regular O atom (as a self-trapping site) near the interface of amorphous Al2O3 on amorphous InGa3Zn2O8, 2-coordinated site (all Al) in amorphous Al$_2$O$_3$, 1.9 Å away from interface 2 | TASK (remark: one site in one model; one charge is only metastable; the glass itself may hold the carrier; the same calculation in HSE06 missed its lab check) | thermodynamic transition level ε(+2/+1) relative to the valence band maximum of amorphous InGa$_3$Zn$_2$O$_8$ -0.61 eV | thermodynamic transition level ε(+1/0) relative to the valence band maximum of amorphous InGa$_3$Zn$_2$O$_8$ -0.14 eV